r2SCAN meta-GGA gives cubic intermetallic TiNbTc2 (Fm-3m) an incompressibility of 234 GPa.
strained cells' levels (r2SCAN, without spin-orbit coupling) gives rhombohedral SbSiTe3 (R-3) an electron deformation potential of 4.6 eV.
r2SCAN+rVV10 gives the rhombohedral InGeTe3(0001) surface (R-3) a surface energy γ of 0.14 J/m².
HSE06 with spin-orbit coupling, on the junction's k-mesh predicts that rhombohedral ZnInAsSe (R3m) has a theoretical junction material's electronic gap including spin–orbit effects of 0.89 eV.
G₀W₀@r2SCAN, with spin-orbit coupling where it matters, averaged at 300 K, over all directions gives orthorhombic CaSn2O5 (calcium tin oxide) (Cmcm) an average hole effective mass (G0W0) of 3.38 m0.
r2SCAN meta-GGA gives orthorhombic intermetallic Ti2TaSn (Cmcm) a volume per atom of 17.9 Å³/atom.
r2SCAN+D4 predicts that orthorhombic AuAsS (Pca2_1) has a ρ_calc of 7.61 g/cm³ and a formation energy ΔEcp relative to the most competing phases of 2 meV per atom.
r2SCAN+U gives SrNiF4 (Cmc21) an incompressibility of 77 GPa.
r2SCAN meta-GGA gives open-framework Si (Si24) (Cmcm) a shear modulus μ of 52 GPa and a Young's modulus E of 130 GPa. Experimentally, Si (Fd-3m) has a shear modulus of 64 GPa (300 K). Experimentally, Si (phase not stated) has a Young's modulus of 164 GPa (polycrystal, indentation modulus, as-grown fluidized-bed granules, nanoindentation).
r2SCAN meta-GGA gives the (112) surface of Ba5Bi2O2 (P4/mmm) an ionization potential of 3.01 eV.
r2SCAN+rVV10 gives the orthorhombic intermetallic TbNiIn2(041) surface (Cmcm) (no spin) a workfunction of 3.86 eV.
Meep, on r2SCAN+rVV10 gives orthorhombic Ho2AlS (holmium aluminum sulfide) (Cmcm) an extinction ratio of the wire-grid polariser at a wavelength of 365 nm of 13.4 dB and a WGP transmission T (λ = 365 nm) of 65 %.
HSEsol gives monoclinic InAsS (P2_1/m) an E_f of -0.40 eV per atom.
r2SCAN meta-GGA predicts that a (111)-oriented surface of cubic SrSm2O4 (strontium samarium oxide) (Fd-3m) has a surface energy γ of 1.33 J/m².
r2SCAN meta-GGA predicts that the monoclinic CaLaMgTaO6(11-1) surface (P2_1) has a surface energy γ of 1.47 J/m².
HSE06+D3 predicts that trigonal BiInTe (bismuth indium telluride) (P-3m1) (temperature: 300) has a proportion of heat-carrying phonon scattering due to 4-phonon interactions at room temperature (Peierls-Boltzmann equation, HSE06 hybrid functional) of 22.5 % and a phonon mean free path at 50% cumulative lattice thermal conductivity at room temperature (BTE, HSE06) of 30.0 nm.
r2SCAN+rVV10 predicts that trigonal SrLaTe2 (strontium lanthanum telluride) (P-3m1) has an incompressibility of 47 GPa.
r2SCAN+rVV10 gives the (101) surface of MgCdSn2As4 (I-4) a surface energy γ of 0.75 J/m².
r2SCAN, intrinsic part, bands filled at 300 K gives tetragonal SrRu2Zn2B (strontium ruthenium zinc boride) (P4/mmm) (remark: without its moments) a σSH (r2SCAN, spin ∥ spin current) of 235 ħ/e S/cm and a spin Hall conductivity σSH from the r2SCAN meta-GGA of 210 ħ/e S/cm.
r2SCAN meta-GGA predicts that the (100) surface of Sc2Cu5Ga3 (Cmc21) has a workfunction of 4.25 eV.
ensemble Monte Carlo (on r2SCAN's valleys corrected by HSE06) gives tetragonal ordered Mg0.4Cd0.2Zn0.4Te (I-4m2) an average electron velocity over the first 50 nm at 100 kV/cm of 2.96 10⁷ cm/s and an electron vd (100 kV/cm) of 0.74 10⁷ cm/s.
HSE06 hybrid DFT predicts that monoclinic Tb2C2Te (C2/c) has a ρ_calc of 7.72 g/cm³ and a formation energy ΔEcp relative to the most competing phases of -30 meV per atom.
r2SCAN meta-GGA gives cubic intermetallic LiPd6In8 (Pm-3m) a theoretical bandgap of 0.00 eV.
r2SCAN meta-GGA gives a (051)-oriented surface of orthorhombic Sc7Ru2Te2 (scandium ruthenium telluride) (Imm2) a surface energy γ of 0.92 J/m².
r2SCAN0 gives Ba2Ge3O8 (P21/c) a theoretical bandgap of 6.24 eV.
r2SCAN meta-GGA predicts that orthorhombic SrAg4Ge2 (strontium silver germanide) (Cmmm) has a r2SCAN square-wire resistivity ρ (w = 8 nm, T = 300 K, any SOC correction included) of 20.6 micro-ohm cm, a Drude momentum relaxation time of electrons at room temperature in r2SCAN, with any spin-orbit coupling correction included of 9.6 fs, a phonon-limited resistivity at 77 K from the Ziman formula (r2SCAN, including any spin-orbit correction) of 3.10 micro-ohm cm, an unscreened plasma frequency (r2SCAN, spin-orbit corrected where applicable) of 5.70 eV, a r2SCAN phonon-limited temperature coefficient of resistivity α at room temperature with any correction for spin-orbit coupling of 0.348 % per K and an electrical resistivity anisotropy ratio (max/min) of 1.80.
AMSET without the carriers' screening of phonons (r2SCAN's bands fitted to HSE06's, with spin-orbit coupling) predicts that Ca3CdO4 (Cmmm) has a Fröhlich scattering fraction for electrons in the impurity-free crystal at 900 K of 99 %, an AMSET n-type PF_best/PF_worst at 900 K and the optimal doping for the best axis of 1.1, an AMSET power factor at 900 K and optimal electron doping along the most favourable axis of 2.2 μW/(cm K²), an n-type electrical conductivity from AMSET at a carrier density of 10¹⁹ cm⁻³ and T = 900 K of 15 S/cm and an electron drift mobility μ computed using AMSET at a carrier density of 10¹⁹ cm⁻³ and 900 K of 10 cm²/Vs.
r2SCAN meta-GGA predicts that G-phase Hf6Co16Ge7 has a total magnetic moment per atom of 0.00 μB/atom.
r2SCAN meta-GGA gives the (10-1) surface of Lu2GeO5 (C2/c) a surface energy γ of 1.06 J/m².
an optimally tuned hybrid with spin-orbit coupling gives orthorhombic Ba5Ga6O14 (barium gallium oxide) (Cmc2_1) a theoretical bandgap of 5.54 eV.
r2SCAN with spin-orbit coupling predicts that hexagonal intermetallic ZrAuGa (P-6m2) has an Eg (r2SCAN+SOC) of 0.00 eV.
r2SCAN meta-GGA gives rhombohedral intermetallic Mg2Pd4AlSn (R-3m) a ρ_calc of 8.16 g/cm³, a formation energy ΔEcp relative to the most competing phases of 4 meV per atom, a crystal binding energy relative to isolated atoms of 4.08 eV per atom and a density of states at the Fermi energy of 0.28 per eV per atom.